Computed values

AM05 gives AsFe2 (space group P4/nmm, tetragonal) (remark: in its own antiferromagnetic order) a total magnetic moment per atom of 0.00 μB/atom.
r²SCAN+U predicts that lanthanum orthoferrite (FeLaO3) (remark: in its own antiferromagnetic order) has a total magnetic moment per atom of 0.00 μB/atom. Experiment gives FeLaO3 (Pnma) a saturation moment per atom of 0.0088 μB (orthorhombic perovskite, single crystal, in a saturating field, weak ferromagnetic moment of canted antiferromagnet).